Computed values

[DFT-r2SCAN] BaYGe (space group I4/mmm), (001) surface: surface energy = 0.3 J/m²
[DFT-r2SCAN] Ca8As2S5 (space group I4/mmm), (001) surface: surface energy = 0.4 J/m²
[DFT-r2SCAN] BaCo2P4(321) surface (space group I4/mmm, #139): surface energy = 0.8 J/m²
[DFT-r2SCAN] Zr3ON(0001) surface (space group R-3, #148): surface energy = 1.8 J/m²